Simulation summary

With GGA-PBEsol, we obtain for a (001) slab of Ti5Ru6As (≈13-Å-thick layer with the outermost Ti substituted by Hf, indices in the ordered crystal's lattice basis) an electronic DOS in a window of about ±0.2 eV centered on the Fermi energy of 0.583 states/eV per atom.
Calculations on a neutral nitrogen vacancy (site 3 of 4) in monoclinic AlB6N7 (C2, monoclinic) (56-atom simulation cell) with HISS yield a computed maximum bandgap in the neighbourhood of the Fermi energy of 2.538 eV, a computed energy separation between the highest filled and lowest empty states of 1.904 eV, a total spin magnetic moment of the cell of 1 μ_B and a highest spin moment of any atom of 0.098 μ_B.
Calculations on the (100) facet of orthorhombic LaBiTe (Pnma, orthorhombic) (16.0 Å thick) with MS1 yield a vacuum work function of 4.4 eV.
With HSE06 hybrid DFT, we obtain for a neutral Cd-on-Zn antisite in Zn2CdTe3 (Cmc21) (36-atom cell) a computed maximum bandgap in the neighbourhood of the Fermi energy of 1.976 eV and a computed energy separation between the highest filled and lowest empty states of 1.976 eV.
Calculations on rhombohedral CrTi2ZrN4 (R3m, rhombohedral) with r2SCAN meta-GGA yield an electronic DOS in a window of about ±0.2 eV centered on the Fermi energy of 0.314 states/eV per atom, a spin polarization ratio near the Fermi energy of -12.35 %, a shear modulus (VRH average) of 178.2 GPa, a Hill-averaged Young's modulus of 438.1 GPa, a c11 of 505.0 GPa and a c12 of 138.8 GPa.
With PBE0, we obtain for triclinic Bi4V2O11 (P-1, triclinic) a computed maximum bandgap in the neighbourhood of the Fermi energy of 4.268 eV and a computed energy separation between the highest filled and lowest empty states of 4.268 eV.
Calculations on orthorhombic Ni3Fe2Cu3 (Cmmm, orthorhombic) with GGA-PBEsol yield a Hill-averaged Poisson ratio of 0.337, a longitudinal sound speed in the polycrystalline material of 5.662 km s⁻¹, a polycrystalline transverse sound velocity of 2.807 km s⁻¹ and a Debye temperature from elastic constants of 421.4 K.
With HSE06 hybrid DFT, we obtain for a zinc-on-aluminum substitution (site 2 of 5) in monoclinic In2Al5As7 (Cm, monoclinic) (1/15 substitution) a computed maximum bandgap in the neighbourhood of the Fermi energy of 1.877 eV and a computed energy separation between the highest filled and lowest empty states of 0.000 eV.
Calculations on a tin-on-phosphorus substitution (site 5 of 5) in monoclinic InGa5P5As (Cm, monoclinic) (1/15 substitution) with r2SCAN meta-GGA yield a lattice constant a of 13.33 angstrom, a unit cell dimension b of 3.905 angstrom, a c-axis lattice parameter of 11.32 angstrom, an average bond length at the dopant site (4 nearest neighbors) of 2.620 angstrom and a relative change in volume per atom of 1.907 %.
Calculations on tetragonal NiAlS2 (I-42d, tetragonal) with r2SCAN meta-GGA (remark: doubtful: the cell's symmetry or starting geometry may have kept it from a lower structure) yield an electronic DOS in a window of about ±0.4 eV centered on the Fermi energy of 0.434 states/eV per atom, a spin polarization ratio near the Fermi energy of -97.90 % and a highest spin moment of any atom of 0.880 μ_B.
Calculations on a germanium-on-aluminum substitution in cubic AgAl (Fd-3m, cubic) (1/16 substitution) with PET-OMat-S (machine-learned potential) yield a ΔE_sub of 0.2 eV.
With optB86b-vdW, we obtain for the (010) facet of orthorhombic CsKC2 (Pnma, orthorhombic) (11.7 Å thick) (remark: doubtful: it includes the strain energy of another functional's geometry) a specific surface energy of 0.4 J/m^2.
With GGA-PBEsol, we obtain for a neutral gallium vacancy (site 1 of 4) in tetragonal Sc2TiGa9 (P4/mmm, tetragonal) (24-atom simulation cell, with respect to the elemental phases) (remark: doubtful) a defect formation energy of 0.5 eV.
With GGA-PBEsol, we obtain for an antimony-on-phosphorus substitution in trigonal U2PN2 (P-3m1, trigonal) (1/6 substitution) a lattice constant a of 3.755 angstrom, a c-axis lattice parameter of 6.527 angstrom, an average bond length at the dopant site (6 nearest neighbors) of 2.962 angstrom and a relative change in volume per atom of 2.744 %.
With HSE06 hybrid DFT, we obtain for the (11-20) facet of rhombohedral CsLaTe2 (R-3m, rhombohedral) (11.7 Å thick) a specific surface energy of 0.4 J/m^2.
Calculations on a neutral nickel vacancy in cubic TaNi3 (Pm-3n, cubic) (32-atom supercell, Ni-rich conditions) with PET-OMat-S (machine-learned potential) yield a defect formation energy of 1.4 eV.
Calculations on S substituting for F (site 2 of 4) in BaBr2F8 (I-4) (1 in 32) with MS1 (remark: doubtful: it includes the strain energy of another functional's geometry) yield a ΔE_sub of 3.6 eV.
With GGA-PBEsol, we obtain for a lead-on-silicon substitution (site 5 of 6) in rhombohedral SnSi6C2Ge5 (R3m, rhombohedral) (1/18 substitution) a ΔE_sub of 1.5 eV.
Calculations on the (100) surface of SrSeO3 (P21/m) (4.2 Å film) with r2SCAN meta-GGA yield an ionization potential of 5.7 eV.
Calculations on the (100) facet of tetragonal Ba2Sr2P2O (I4/mmm, tetragonal) (12.1 Å thick) with HSE06 hybrid DFT yield an electron affinity of 2.1 eV.
Calculations on monoclinic NaLiB12C2 (Pm, monoclinic) with AM05 (remark: doubtful: it includes the strain energy of another functional's geometry) yield a ΔEf of -0.2 eV atom⁻¹.
With r2SCAN+rVV10, we obtain for the (100) facet of tetragonal BaNi2SnSb (P4/nmm, tetragonal) (4.5 Å thick) a specific surface energy of 0.9 J/m^2.
Calculations on a germanium-on-aluminum substitution in tetragonal TaAl (I4_1/amd, tetragonal) (1/18 substitution) with DFT-LDA (remark: doubtful: it includes the strain energy of another functional's geometry) yield a ΔE_sub of 0.0 eV.
Calculations on a neutral F vacancy (site 1 of 3) in Na3FeF6 (P21/c) (40-atom cell) with r2SCAN meta-GGA yield a maximum host-atom displacement Δr_max of 0.707 angstrom.
With HSE06 hybrid DFT, we obtain for a neutral cadmium vacancy (next to 4 S) in monoclinic Pb3Cd3S4Se2 (Cm, monoclinic) (36-atom simulation cell, with respect to the elemental phases) (remark: doubtful: it includes the strain energy of another functional's geometry) a defect formation energy of 2.3 eV.
With r2SCAN meta-GGA, we obtain for an iron-on-copper substitution in chalcopyrite-type CuPN2 (1/8 substitution) a total spin magnetic moment of the cell of 3 μ_B and a highest spin moment of any atom of 2.566 μ_B.
Calculations on hexagonal ZrMn6AlIn5 (P-6m2, hexagonal) with r2SCAN meta-GGA yield an electronic DOS in a window of about ±0.4 eV centered on the Fermi energy of 0.548 states/eV per atom, a spin polarization ratio near the Fermi energy of -33.66 % and a highest spin moment of any atom of 3.752 μ_B.
Calculations on a silver-on-titanium substitution (3-fold site) in ε-TiO (1/18 substitution) with PBEsol+DMFT yield a largest screened d-shell local moment in the paramagnetic phase of 0.110 μ_B and an instantaneous d-shell moment (maximum over sites) of 1.486 μ_B.
With r2SCAN+rVV10, we obtain for Se substituting for Ni in 2H-BaNiO3 (P63/mmc) (1 in 6) a total spin magnetic moment of the cell of 2 μ_B and a highest spin moment of any atom of 0.806 μ_B.
With GGA-PBEsol, we obtain for N substituting for O (2-fold site) in CdPtRh2O6 (Cmmm) (1 in 24) an electronic DOS in a window of about ±0.4 eV centered on the Fermi energy of 0.570 states/eV per atom.
Calculations on rhombohedral MgTi4S8 (R-3m, rhombohedral) with DFT-LDA yield an electronic DOS in a window of about ±0.4 eV centered on the Fermi energy of 0.477 states/eV per atom.
With WC, we obtain for a neutral Li vacancy (next to 3 Li and 3 N) in Li6NCl3 (P-3m1) (40-atom cell, from the pure elements) a defect formation energy of 1.4 eV.